Computed values

P diffusion along the Σ5 (001) twist grain boundary in fcc Rh was studied in RPBE (remark: the same calculation in r2SCAN missed its lab check), where its segregation energy from the Rh lattice interior, most stable bulk site as reference (negative = stable segregation) equals -1.29 eV.